{"compound": "sodium orthoantimonate", "space_group": "P4̄3n, #218", "method": "vdW-DF3-opt2", "average electron effective mass [m_e]": 0.40}